When Rb2LiAgThO4 (space group Cm) is calculated with DFT-r2SCAN, the ω_max(Γ) of the simulation cell is 610.7 cm^-1.
We ran DFT-HSE06 on monoclinic CdMg2S3 (space group Cc) and found that its ω_max(Γ) of the simulation cell is 345.7 cm^-1 and its enthalpy of mixing ΔH_mix from the F-43m end members CdS and MgS is -0.792 meV/atom.
When monoclinic Sn2Sb2Te5 (space group Cm) is calculated with DFT-PBEsol (remark: doubtful: differences from other cells or methods may come from unequal k-meshes, smearings or other settings), the ω_max(Γ) of the simulation cell is 124.9 cm^-1.
When GaAlTe2Se (space group Cm) is calculated with MACE-MPA-0 (machine-learned potential), the ω_max(Γ) of the simulation cell is 323.2 cm^-1.
We ran MACE-MPA-0 (machine-learned potential) on cubic SnTiCaBaO6 (space group F-43m) and found that its ω_max(Γ) of the simulation cell is 768.8 cm^-1.
When CSi3 (space group Pmmn) is calculated with PET-OMat-S (machine-learned potential), the ω_max(Γ) of the simulation cell is 778.0 cm^-1.
We ran r²SCAN+D3(BJ)-ATM on chalcopyrite MgSiP2 and found that its ω_max(Γ) of the simulation cell is 487.6 cm^-1.
We ran DFT-r2SCAN on cubic Sn8Pt3Ir (space group Pm-3m) and found that its ω_max(Γ) of the simulation cell is 187.4 cm^-1.
When delafossite InAgO2 (space group R-3m) is calculated with DFT-r2SCAN, the ω_max(Γ) of the simulation cell is 611.5 cm^-1.
When tetragonal Hg2SSe (space group P-4m2) is calculated with DFT-r2SCAN, the ω_max(Γ) of the simulation cell is 255.4 cm^-1.
When IrNi2InC (space group P4/mmm) is calculated with MACE-MPA-0 (machine-learned potential), the ω_max(Γ) of the simulation cell is 577.4 cm^-1.
When monoclinic K3BAs2 (space group C2/c) is calculated with DFT-r2SCAN, the ω_max(Γ) of the simulation cell is 995.2 cm^-1.
When rhombohedral K4SSe (space group R-3m) is calculated with DFT-r2SCAN, the ω_max(Γ) of the simulation cell is 185.8 cm^-1.
We ran Stillinger-Weber (force field) on orthorhombic Hg3ZnS4 (space group Amm2) and found that its ω_max(Γ) of the simulation cell is 510.8 cm^-1 and its enthalpy of mixing ΔH_mix from the P42/mnm end members ZnS and HgS is 12.16 meV/atom.
We ran PET-OMAD-S+D3(BJ) (machine-learned potential) on monoclinic SnPtS4 (space group C2/m) and found that its ω_max(Γ) of the simulation cell is 344.3 cm^-1.
When trigonal LuKS2 (space group P-3m1) is calculated with CAM-B3LYP, the ω_max(Γ) of the simulation cell is 288.3 cm^-1.
When hexagonal NaRbCsP (space group P6_3mc) is calculated with AM05, the ω_max(Γ) of the simulation cell is 177.1 cm^-1 and the enthalpy of mixing ΔH_mix from the P63/mmc end members Rb2NaP and Cs2NaP is 6.521 meV/atom.
When monoclinic Zn3AgKS3O (space group Cm) is calculated with DFT-PBEsol, the ω_max(Γ) of the simulation cell is 502.8 cm^-1.
When GeGaSbS (space group P3m1) is calculated with rVV10, the ω_max(Γ) of the simulation cell is 269.6 cm^-1.
We ran DFT-r2SCAN on orthorhombic Zn2HgTeSe2 (space group Imm2) and found that its ω_max(Γ) of the simulation cell is 201.9 cm^-1.
When orthorhombic In4TlBr5 (space group Immm) is calculated with DFT-r2SCAN, the ω_max(Γ) of the simulation cell is 101.2 cm^-1.
When AgInTeSe (space group I212121) is calculated with DFT-PBEsol, the ω_max(Γ) of the simulation cell is 190.0 cm^-1 and the enthalpy of mixing ΔH_mix from the I-42d end members AgInTe2 and AgInSe2 is 11.87 meV/atom.
When orthorhombic GaNiIrLi (space group Imm2) is calculated with PET-OMat-S (machine-learned potential), the ω_max(Γ) of the simulation cell is 459.7 cm^-1.
When orthorhombic SrBaO4 (space group Amm2) is calculated with DFT-PBEsol, the ω_max(Γ) of the simulation cell is 917.4 cm^-1.